HSE03 run on TaRuCu3Pt (R3m) finished: electronic density of states near the Fermi level (within about 0.4 eV) = 0.674 states/eV per atom
PBEsol run on PdPt3CaB (P6/mmm, no. 191) finished: electronic density of states near the Fermi level (within about 0.4 eV) = 0.465 states/eV per atom, isotropic shear modulus μ (Hill approximation) = 63.48 GPa, E_Hill = 169.7 GPa, c11 = 261.0 GPa, c12 = 128.9 GPa, c13 = 117.8 GPa
SCAN+rVV10 run on SrMg5Se5S (Cm) finished: hole eff. mass (directional harmonic avg.) = 0.480 m0
PBEsol run on TaAu5 (P4/mmm), (110) surface, 8.2 Å film finished: work function = 4.95 eV
HSE06 run on NiPtHf2Si2 (R3m, no. 160) finished: B_0 = 168 GPa
PBEsol run on ZrMoN (P4/nmm), (110) surface, 9.0 Å film finished: work function = 3.73 eV
HSEsol run on ordered BiOBr0.5I0.5 (P4mm, no. 99), nanosheet, 1 layer thick finished: calculated smallest direct gap = 2.824 eV, hole eff. mass (directional harmonic avg.) = 0.421 m0
WC run on Ni5FeAs (P4/mmm, no. 123) finished: net magnetization = 0.68 μB/atom
r²SCAN run on β-Li3TaO4 (C2/c), Sn substituting for Ta, 1 in 4 finished: ΔE_sub = 7.61 eV
v2-sregTM run on ScNbFeSiGe (Cm) finished: electronic density of states near the Fermi level (within about 0.4 eV) = 0.734 states/eV per atom
r2SCAN+rVV10 run on HfS3 (P2_1/m, no. 11), Bi_{Hf}, 1/8 substitution finished: lattice parameter along the a axis = 5.137 Å, b = 3.653 Å, unit-cell parameter c = 9.105 Å, mean dopant-site bond length (CN = 8) = 2.866 Å, per-atom volume change ΔV/V_0 = 3.609 %
PBEsol run on WCaO4 (I4_1/amd, no. 141) finished: calculated smallest direct gap = 4.401 eV